First-principles data

Compound; Case; Method; Remark; Reactant adsorption energy before reaction (negative means binding) [eV]; Reaction energy referenced to the separated reactants [eV]; ΔE_rxn (separated reactants → product, most favourable site found) [eV]
α-cristobalite SiO2(101) with 4.9 single silanols per nm²; "etch step (*O)2SiF2 + HCl(g) → (*O)SiClF2 + *OH (HCl breaking the Si-O back bond; once the site has reacted with 1 HF), 1.63 nm² cell"; rev-vdW-DF2//r2SCAN+rVV10; not checked against measurements; -0.48; 0.22; 0.04